DFT results

DFT (LDA) gives VInSe4 (P2_1/c) (alternating spin-up and spin-down (001) planes) (remark: doubtful: it includes the strain energy of another functional's geometry) an energy relative to the ferromagnetically initialized configuration of 5.24 meV per V atom.

DFT (LDA) predicts that AuVO2 (R-3m) (spins alternating (0001) planes) (remark: doubtful: it includes the strain energy of another functional's geometry) has an energy relative to the ferromagnetically initialized configuration of 1.88 meV per V atom.

DFT-r2SCAN predicts that vanadium(IV) oxide(R) (alternating spin-up and spin-down (101) planes) (remark: doubtful: it includes the strain energy of another functional's geometry) has an energy relative to the ferromagnetically initialized configuration of 142.7 meV per V atom.

DFT-r2SCAN predicts that NbTaV2O8 (Immm) (without spin polarization) (remark: doubtful: it includes the strain energy of another functional's geometry) has an energy relative to the ferromagnetically initialized configuration of 829.4 meV per V atom.

DFT-PBE gives VHfO4 (P-42_1m) (without spin polarization) (remark: doubtful: it includes the strain energy of another functional's geometry) an energy relative to the ferromagnetically initialized configuration of 175.8 meV per V atom.